orthorhombic KZnGaAs2 [Pnma, orthorhombic] by HSE06+D3 => volume 22 Å³/atom
trigonal Cs3ScSi2O6F2 [P-3m1, trigonal] by r2SCAN => volume 17 Å³/atom